Calculated properties

compound; symmetry; system; functional; result; observed
In2GaAs2Sb; Imm2; +0.75% biaxial strain in the (001) plane; MACE-MPA-0 (machine-learned potential); "energy relative to the unstrained cell 0.563 meV/atom; mean in-plane stress, positive in tension 0.401 GPa"; -
copper aluminum dioxide; P3m1, No. 156; -; PBE; formation energy -1.63 eV/atom; -
SnHfCd₂O₆; C2/m, No. 12; -; LDA; "transverse speed of sound in a polycrystal 2.647 km/s; elastic Debye temperature 387.5 K"; -
diplatinum silicide; Pnma, No. 62; -; PET-OMat-S (machine-learned potential); formation energy -0.63 eV/atom; Pt2Si (I4/mmm): formation enthalpy -213 kJ/mol (298 K)